Computed values

According to HISS, Ni in an interstitial position (Ni$_\text{i}$) in m-hafnium(IV) oxide (μ$_{tot}$(q = -1) = 1 μB, μ$_{tot}$(q = -2) = 0 μB) (remark: one charge is never the lowest (negative U); a lower electronic state was found; one vibration describes it poorly; such values missed their lab check) has a S$_{HR}$ in charge state -1, from the geometry of charge state -2 of 58, an effective phonon energy ħΩ in charge state -1, along the -1/-2 configuration coordinate of 30 meV, a S$_{HR}$ in charge state -2, from the geometry of charge state -1 of 54 and an effective phonon energy ħΩ in charge state -2, along the -1/-2 configuration coordinate of 23 meV. According to HSE, the K–C complex (K$_\text{i}$–C$_\text{O}$) in alpha-quartz silicon(IV) oxide (total spin moment of 1 μB in the +2 charge state and 2 μB in the +1 charge state, with a metastable structure in the +1 charge state) (remark: it has rearranged away from the named sites; a lower electronic state was found; one vibration describes it poorly; such values missed their lab check) has a S$_{HR}$ in charge state +2, from the geometry of charge state +1 of 45, an effective phonon energy ħΩ in charge state +2, along the +2/+1 configuration coordinate of 47 meV, a S$_{HR}$ in charge state +1, from the geometry of charge state +2 of 210 and an effective phonon energy ħΩ in charge state +1, along the +2/+1 configuration coordinate of 21 meV.